Simulation summary

1. an adlayer of CH3CH(CH2)CH3 on Al-terminated D023-ZrAl3(110), 1.47 nm² cell: r2SCAN+rVV10//rev-vdW-DF2 (remark: not checked against measurements) adsorbate formation energy averaged over the layer, 4.8 nm⁻², with chemical potentials set by CH₄(g) and H₂(g) 2.52 eV, adsorbate formation energy averaged over the layer, 5.4 nm⁻², with chemical potentials set by CH₄(g) and H₂(g) 2.77 eV
2. an adlayer of Al(CH3) on Rh(100), 1.16 nm² cell: r2SCAN+rVV10//rev-vdW-DF2 (remark: not checked against measurements; the surface itself rearranges; a forced packing, past saturation) mean reaction energy per adsorbate for forming the adlayer from Al(s), CH₄(g) and H₂(g), at 13.8 nm⁻² -0.42 eV
3. an adlayer of C2H5 on Al/Cu-terminated θ-CuAl2(101), 1.41 nm² cell: optB88-vdW//rev-vdW-DF2 (remark: not checked against measurements) adsorbate formation energy averaged over the layer, 7.1 nm⁻², with chemical potentials set by CH₄(g) and H₂(g) 1.21 eV
4. CHC adlayer on the Al/Cu-terminated (001) surface of η2-CuAl (axis setting b < c < a), 1.23 nm² cell: r2SCAN+rVV10//rev-vdW-DF2 (remark: not checked against measurements; the surface itself rearranges) adsorbate formation energy averaged over the layer, 4.1 nm⁻², with chemical potentials set by CH₄(g) and H₂(g) 4.01 eV, adsorbate formation energy averaged over the layer, 5.7 nm⁻², with chemical potentials set by CH₄(g) and H₂(g) 4.03 eV, adsorbate formation energy averaged over the layer, 8.1 nm⁻², with chemical potentials set by CH₄(g) and H₂(g) 4.10 eV, adsorbate formation energy averaged over the layer, 9.7 nm⁻², with chemical potentials set by CH₄(g) and H₂(g) 4.21 eV, adsorbate formation energy averaged over the layer, 10.6 nm⁻², with chemical potentials set by CH₄(g) and H₂(g) 4.29 eV
5. an adlayer of atomic Si on Ir(100), 1.19 nm² cell: optB88-vdW//rev-vdW-DF2 (remark: lies above a mixture of thinner and denser layers in rev-vdW-DF2) adsorbate formation energy averaged over the layer, 8.4 nm⁻², with chemical potentials set by SiH₄(g) and H₂(g) -1.73 eV
6. N,N'-dimethylacetamidinate adsorbates on the Al/Ru-terminated RuAl(110) surface, 1.77 nm² cell, Me-amd: N,N'-dimethylacetamidinate: r2SCAN+rVV10//rev-vdW-DF2 (remark: not checked against measurements; a forced packing, past saturation; the slab's lower magnetic state isn't used) Ē_f per adsorbate (θ = 3.9 nm⁻², zero of energy: CH₄(g), NH₃(g), H₂(g)) 3.93 eV
7. adlayer of EtCp on Al-terminated Ni2Al3(10-11), 1.21 nm² cell: rev-vdW-DF2 (remark: not checked against measurements) adsorbate formation energy averaged over the layer, 0.8 nm⁻², with chemical potentials set by CH₄(g) and H₂(g) 5.29 eV, adsorbate formation energy averaged over the layer, 1.7 nm⁻², with chemical potentials set by CH₄(g) and H₂(g) 5.42 eV, adsorbate formation energy averaged over the layer, 2.5 nm⁻², with chemical potentials set by CH₄(g) and H₂(g) 5.55 eV, adsorbate formation energy averaged over the layer, 3.3 nm⁻², with chemical potentials set by CH₄(g) and H₂(g) 5.91 eV, adsorbate formation energy averaged over the layer, 4.1 nm⁻², with chemical potentials set by CH₄(g) and H₂(g) 6.20 eV
8. Al-terminated NiAl(100) with an adlayer of F atoms, 1.0 nm² cell: optB88-vdW//rev-vdW-DF2 (remark: not checked against measurements; the surface itself rearranges) mean energy of formation per adsorbate from F₂(g) at 14.1 per nm² -4.73 eV